Q: What does ωB97M-V//ωB97X-D3(BJ) give for bond scission in a free SiH3(OAc) molecule to form SiH3 and OAc (remark: not checked against measurements)?
A: The bond dissociation energy at 0 K is 4.95 eV.

Q: What does r²SCAN give for a free-standing 1.14 nm thick (001) film of TaP [I41md] (8 atomic layers, unlike faces with the top one Ta-terminated, 300 K, current along the more conductive in-plane <100> axis) (remark: not checked against measurements; magnetic here, unlike the bulk, perhaps spuriously; functionals differ widely on its moments)?
A: The ballistic conductance per width (Fermi level shifted by -0.2 eV) is 7.01 G₀/nm, the ballistic conductance per width (Fermi level shifted by -0.1 eV) is 5.64 G₀/nm, the ballistic conductance per width (Fermi level shifted by +0.1 eV) is 4.52 G₀/nm and the ballistic conductance per width (Fermi level shifted by +0.2 eV) is 4.61 G₀/nm.

Task: estimate the r²SCAN-D4//PBE0-D3(BJ) result for the gas-phase reaction SEt2 → SHEt + C2H4 (remark: not checked against measurements).
Answer: reaction enthalpy at 298 K 97.9 kJ/mol

Q: What does PBEsol ΔSCF on r²SCAN+rVV10 geometries give for an O atom (bonded to H and C; donating an H bond to O) of intact adsorbed hexafluoroacetylacetone (enol) on bare α-Al2O3(0001) (coverage 0.73 per nm²) (remark: its lab check passed, but had no case like this; at best metastable, as a reacted form is lower; a bond of the surface opens)?
A: The core-level O 1s binding energy (from the vacuum level of the adsorbate-free surface, calibrated to one measured line) is 538.69 eV and the core-level O 1s binding-energy shift (relative to the substrate's own line) is 3.22 eV.

Q: What does r²SCAN on HSE06 geometries give for Au on Si's site in beta-Si3N4 [P63/m] (charge +1, spin 1, about C1 symmetry, nucleus: N with 2 Si at 1.76 to 1.77 Å and 1 Au at 1.94 Å, with the most spin)?
A: The net spin on the atom (in its Voronoi cell) is 0.480 electrons.

Task: estimate the ωB97M-V//ωB97X-D3(BJ) result for the H⁻ + GeH2(NCO)⁺ ion-pair channel of gas-phase GeH3(NCO) under electron impact (remark: not checked against measurements).
Answer: thermochemical threshold energy at 0 K 10.48 eV

Task: estimate the rev-vdW-DF2 with HSE06 band edges result for Ti on Ga's site in wurtzite GaN [P63mc] (with the pure elements as reservoirs) (remark: not checked against measurements).
Answer: formation energy with Fermi level in mid gap -2.02 eV and most stable charge with Fermi level in mid gap 1 e

Q: What does PBEsol ΔSCF on r²SCAN+rVV10 geometries give for a surface Cu atom (bonded to 9 Cu, and to Cl of the adsorbate; level with the adsorbate-free surface's top heavy atom; one of 4 alike) beside reacted POCl3 (split into Cl2OP (on Cu) and Cl (on Cu)) on clean Cu(111) (at a coverage of 1.14/nm²) (remark: its lab check passed, but had no case like this; other products may be lower)?
A: The core-level Cu 2p3/2 binding energy (from the Fermi level, calibrated to one measured line) is 932.60 eV and the core-level Cu 2p3/2 binding-energy shift (relative to the substrate's own line) is -0.21 eV.

Task: estimate the r²SCAN result for a free-standing 3.01 nm thick (111) film of RuAl [Pm-3m] (35 atomic layers, both faces Al-terminated, 300 K, current along [10-1]) (remark: not checked against measurements).
Answer: ballistic conductance per width (Fermi level shifted by -0.2 eV) 39.3 G₀/nm, ballistic conductance per width (Fermi level shifted by -0.1 eV) 36.5 G₀/nm, ballistic conductance per width (Fermi level shifted by +0.1 eV) 31.9 G₀/nm and ballistic conductance per width (Fermi level shifted by +0.2 eV) 28.6 G₀/nm

Q: What does RPBE//rev-vdW-DF2 give for SiHCl adsorbate on IrSi(011) with Si termination, indexed with axes b < a < c (remark: the same calculation in rev-vdW-DF2 missed its lab check)?
A: The formation energy (against SiH4(g), HCl(g) and H2(g)) is -1.66 eV.

Task: estimate the HSE06 result for AlN (wurtzite), Li content 8.33% and P content 8.33% of cation sites (relaxed lattice parameters and positions (zero stress), one Al40Li4P4N48 SQS, no configurational averaging).
Answer: longitudinal sound speed along c at open circuit 9.79 km/s

Q: What does HSE06 give for V_{Ga} in monoclinic gallium(III) oxide (charge 0, spin 1/2, on the Ga site with 4 O at a mean 1.84 Å, about C1 symmetry, nucleus: O with 1 O at 1.31 Å and 1 Ga at 1.99 Å, 1.31 Å from the atom with the most spin) (remark: this charge is never the stable one)?
A: The net p spin on the atom (in its PAW sphere) is 0.307 electrons.